V5GeB2 (I4/mcm) | DFT (r2SCAN) | formation energy per atom: -0.68 eV atom⁻¹
Na2In2Se3S (C2) | r2SCAN+rVV10 | formation energy per atom: -0.99 eV atom⁻¹
Au1 N4 Zr6 (Cmcm) | DFT (r2SCAN) | formation energy per atom: -1.56 eV atom⁻¹
Ce1 K1 Te3 Zn1 (Cmcm) | r2SCAN+rVV10 | formation energy per atom: -1.27 eV atom⁻¹
Al3 Ga1 Sc3 (Imm2) | DFT (r2SCAN) | formation energy per atom: -0.51 eV atom⁻¹
Y2Cu3GaGe4 (P-4m2) | DFT (r2SCAN) | formation energy per atom: -0.46 eV atom⁻¹
Ag1 Au1 Hf4 (P4/mmm) | DFT (r2SCAN) | formation energy per atom: -0.28 eV atom⁻¹
Tl2Pd2O7 (Fd-3m) | DFT (r2SCAN) | formation energy per atom: -0.72 eV atom⁻¹
Nb5 Ru6 Ta1 (Cmmm) | DFT (r2SCAN) | formation energy per atom: -0.27 eV atom⁻¹
I4 K1 Tl1 Zn1 (P2<sub>1</sub>/m) | r2SCAN+rVV10 | formation energy per atom: -0.98 eV atom⁻¹
Fe4 Ni3 (I4/mmm) | DFT (r2SCAN) | formation energy per atom: -0.02 eV atom⁻¹
C6 Fe1 Fr2 N6 Zn1 (Fm-3m) | DFT (r2SCAN) | formation energy per atom: -0.21 eV atom⁻¹
Ag2 Cl8 Pb1 Ru1 (P-1) | r2SCAN+rVV10 | formation energy per atom: -0.89 eV atom⁻¹
Ir2 Pd1 Y4 (R-3m) | DFT (r2SCAN) | formation energy per atom: -0.88 eV atom⁻¹
ErP<sub>5</sub>O<sub>14</sub> (erbium ultraphosphate) (C2/c) | DFT (r2SCAN) | formation energy per atom: -2.55 eV atom⁻¹
O6 Pa1 Rb3 Tl2 (P-3m1) | DFT (r2SCAN) | formation energy per atom: -1.93 eV atom⁻¹
O1 Sn2 Zr6 (P4/mnc) | DFT (r2SCAN) | formation energy per atom: -0.93 eV atom⁻¹
Al1 Na1 Te2 (I-42d) | r2SCAN+rVV10 | formation energy per atom: -0.80 eV atom⁻¹
Nd2Al3Ge4 (Cmce) | DFT (r2SCAN) | formation energy per atom: -0.50 eV atom⁻¹
Ba1 Ge2 La1 Ru2 (P4mm) | DFT (r2SCAN) | formation energy per atom: -0.61 eV atom⁻¹
ordered CoIn<sub>0.2</sub>Al<sub>0.8</sub> (P4/mmm) | DFT (r2SCAN) | formation energy per atom: -0.37 eV atom⁻¹
La6Sn2SbTe3 (C2/m) | r2SCAN+rVV10 | formation energy per atom: -1.53 eV atom⁻¹
Cd2 O6 Sb1 Sc1 (R3) | DFT (r2SCAN) | formation energy per atom: -2.08 eV atom⁻¹
Er1 Mn2 (P6<sub>3</sub>/mmc) | DFT (r2SCAN) | formation energy per atom: -0.11 eV atom⁻¹
Ca3 N6 Pa1 Pu2 (C2/m) | DFT (r2SCAN) | formation energy per atom: -1.56 eV atom⁻¹
Rb2CeAu2Se4 (C2/m) | r2SCAN+rVV10 | formation energy per atom: -1.15 eV atom⁻¹
La3 N1 Ni1 (Pnma) | DFT (r2SCAN) | formation energy per atom: -0.74 eV atom⁻¹
Rh1 Sc4 Zr1 (C2/m) | DFT (r2SCAN) | formation energy per atom: -0.33 eV atom⁻¹
Mn2 O24 P6 Ti3 W1 (R3) | r2SCAN+U | formation energy per atom: -2.64 eV atom⁻¹
NdSmBr5 (P21/m) | r2SCAN+rVV10 | formation energy per atom: -2.10 eV atom⁻¹
Ba4AgAu3 (Pmm2) | DFT (r2SCAN) | formation energy per atom: -0.66 eV atom⁻¹
Ga2 S1 Se2 (Cc) | DFT (r2SCAN) | formation energy per atom: -0.73 eV atom⁻¹